Calculated properties

NiPtTi6 (#210), 2/2 SL
functional: WC
DOS within ~0.4 eV of EF: 1.323 states/eV per atom

Y2N (P63mc)
functional: DFT-PBEsol
DOS within ~0.4 eV of EF: 0.850 states/eV per atom

BaFeLa2 (#160)
functional: vdW-DF3-opt1
DOS within ~0.4 eV of EF: 1.346 states/eV per atom

GaIrRuTi (#156), 3/3 SL
functional: DFT-PBEsol
DOS within ~0.4 eV of EF: 0.328 states/eV per atom
modulus of rigidity (Hill average): 112.8 GPa
Hill-averaged Young's modulus: 292.9 GPa
Poisson's ratio (Hill): 0.298
isotropic aggregate VP: 5.660 km s⁻¹
vt (polycrystal): 3.033 km s⁻¹